Calculated properties

| compound | symmetry | case | method | remark | result |
|---|---|---|---|---|---|
| CuIn<sub>2</sub>(010) surface | No. 12 | film thickness 6.9 Å | PBEsol | doubtful | density of states within about 0.2 eV of the Fermi level 0.426 states/eV per atom |
| Ge2SiC | Pmn21 | (100) surface, 7.7 Å film | LDA | - | density of states within about 0.2 eV of the Fermi level 0.292 states/eV per atom |
| PdNiSi2 | P21 | (100) surface, 9.0 Å film | PBEsol | - | density of states within about 0.2 eV of the Fermi level 0.371 states/eV per atom |
| WVO4 | Cmmm | (010) surface, 6.9 Å film | WC | - | density of states within about 0.2 eV of the Fermi level 0.520 states/eV per atom; spin polarisation near the Fermi level 30.97 %; largest spin moment on one atom 1.713 μB |
| anti-CdI2-type tantalum hemicarbide | - | - | PBEsol | - | density of states within about 0.2 eV of the Fermi level 0.232 states/eV per atom; mean Fermi velocity 4.399 10⁵ m/s |
| TiVGeSi<sub>3</sub>(100) surface | No. 5 | film thickness 6.3 Å | WC | - | density of states within about 0.2 eV of the Fermi level 0.704 states/eV per atom |
| NiCuAl<sub>2</sub>(110) surface | No. 123 | film thickness 8.3 Å | PBEsol | - | density of states within about 0.2 eV of the Fermi level 0.376 states/eV per atom |
| FeSe | P4/nmm | sheet, 2 layers | LDA | doubtful | density of states within about 0.2 eV of the Fermi level 0.731 states/eV per atom |
| WTe2 | Pmn21 | sheet, 2 layers | LDA | doubtful | density of states within about 0.2 eV of the Fermi level 0.195 states/eV per atom |
| AgInSn | Cm | (010) surface, 6.4 Å film | PBEsol | doubtful | density of states within about 0.2 eV of the Fermi level 0.360 states/eV per atom |
| CoAuSe4 | P21/c | (010) surface, 9.0 Å film | r2SCAN | - | density of states within about 0.2 eV of the Fermi level 0.563 states/eV per atom |
| MoReS<sub>2</sub>Te<sub>2</sub> | No. 8 | two-dimensional structure, 1-layer slab | optB86b-vdW | - | density of states within about 0.2 eV of the Fermi level 0.512 states/eV per atom |
| nickel monosilicide (NiSi) | - | (001) surface slab, around 9 Å in thickness | PBE | - | density of states within about 0.2 eV of the Fermi level 0.328 states/eV per atom |
| NiAs-type palladium antimonide(10-10) surface | - | film thickness 10.6 Å | PBE | - | density of states within about 0.2 eV of the Fermi level 0.640 states/eV per atom |
| ditantalum silicide (Ta<sub>2</sub>Si) | No. 140 | - | WC | - | density of states within about 0.2 eV of the Fermi level 0.571 states/eV per atom |
| CaBe2Ge2 | P4/nmm | - | LDA | - | density of states within about 0.2 eV of the Fermi level 0.142 states/eV per atom |